Formula  Symmetry  System  Method  Remark  Result
BaHg3Fe2Os2O12  Pn-3  -  r²SCAN+rVV10  the magnetic order is undecided  net spin moment 0.0 μ_B/atom
YInN₂  P3m1  -  DFT (r2SCAN)  -  heat of formation -1.0 eV/atom
(211)-oriented Fe₃Rh surface  Fm3̄m  -  DFT (r2SCAN)  -  E_surf 2.6 J/m²
NiAlSi2P4  I-42m  double counting: fixed, bands: pbesol, kelvin: 600  PBEsol+DMFT at 600 K with a fixed double counting  -  DMFT magnetic-ion character of the band-edge states (lesser of the two edge values, 0 if there is no gap or a broad band defines it) 0.00 %
Cu₂V₃O₆  P1̄  -  r²SCAN+U  -  bulk modulus 126 GPa
CuCr4VS8  P3m1  -  hybrid DFT (HSE06)  -  calculated energy gap 1.1 eV
Zr₂Sb₂O₇  Cc  -  DFT (r2SCAN)  -  mass density 5.22 g/cm3; E_compound − E_competing phases 74 meV per atom; energy of cohesion 5.91 eV/atom
Mn₃RhH  P4̄m2  -  DFT (r2SCAN)  -  heat of formation -0.2 eV/atom